First-principles data

CCCCO(ads) on Ru(10-11)
functional: optB88-vdW//rev-vdW-DF2
remark: the same calculation in rev-vdW-DF2 missed its lab check
formation energy (against CH4(g), H2O(g) and H2(g)): 5.28 eV

CC(C)O(ads) on Mo(111)
functional: r2SCAN+rVV10//rev-vdW-DF2
remark: the same calculation in rev-vdW-DF2 missed its lab check
formation energy (against CH4(g), H2O(g) and H2(g)): 3.51 eV

Cl_O in low-density a-InGaZnO4 (5.24 g/cm³), site-averaged, Fermi level at the conduction band minimum (n-type limit), ½Cl2 and ½O2 references
functional: hybrid DFT (HSE06)
remark: a learned potential made the glass; not checked against measurements
formation energy (charge +1): 1.58 eV

CH3C(O)CHC(CH2)O(ads) on Rh(111)
functional: optB88-vdW//rev-vdW-DF2
remark: the same calculation in rev-vdW-DF2 missed its lab check
formation energy (against CH4(g), H2O(g) and H2(g)): 4.22 eV